DFT results

crystal  case  functional  remark  ΔE_removal at the most favorable site found, with any ligands drawn from the surface [eV]
O adsorbed on clean Ir(111), coverage 3.9 nm⁻²  removal of one surface atom as IrO2(g), 0.76 nm² supercell  r2SCAN+rVV10  not checked against measurements; an upper bound  7.50